Calculated properties

With r²SCAN, we obtain for a Ga atom (bonded to 4 O; to 5 O without the defect; 2.88 Å from the defect) at interstitial H (charge +1; as a hydroxyl; nearest metals Zn at 2.5 Å, Zn at 2.5 Å, In at 2.8 Å, In at 2.8 Å and Ga at 2.9 Å) in amorphous InGaZnO4 of low density (5.24 g/cm³) (remark: such values missed their lab check; a learned potential made the glass; includes a lasting rearrangement of the glass) a C_Q(⁷¹Ga) of -22.3 MHz and an asymmetry parameter η of the electric field gradient tensor of 0.22.